First-principles data

According to r²SCAN, MoSi2 (#139) (C11b phase, tensile loading in the [001] direction with the other stresses relaxed, hydrostatic pressure fixed at 4 GPa, stress and strain measured from the hydrostatically loaded state) (remark: past the first instability in r2SCAN) has an enthalpy change ΔH at a tensile strain of 12.5% of 233.3 meV/atom, an enthalpy change ΔH at a tensile strain of 15% of 310.0 meV/atom, an enthalpy change ΔH at a tensile strain of 17.5% of 389.7 meV/atom, an enthalpy change ΔH at a tensile strain of 20% of 470.2 meV/atom and an enthalpy change ΔH at a tensile strain of 22.5% of 549.2 meV/atom.